ZrN [Fm-3m], P trapped at a vacancy of N / r²SCAN (remark: not checked against measurements) / log10 of the vacancy-to-host-atom ratio at which half of the phosphorus is trapped at 100 °C: -77.6 / log10 of the vacancy-to-host-atom ratio at which half of the phosphorus is trapped at 400 °C: -42.8 / log10 of the vacancy-to-host-atom ratio at which half of the phosphorus is trapped at 800 °C: -26.6
Ni$_3$Al [#221], bound P–vacancy pair, with the vacancy on the Ni site, / PBEsol on rescaled r2SCAN geometries (remark: not checked against measurements; run without spin, though r2SCAN would give the crystal moments) / log10 of the vacancy-to-host-atom ratio at which half of the phosphorus is trapped at 100 °C: -43.6 / log10 of the vacancy-to-host-atom ratio at which half of the phosphorus is trapped at 400 °C: -24.8 / log10 of the vacancy-to-host-atom ratio at which half of the phosphorus is trapped at 800 °C: -16.1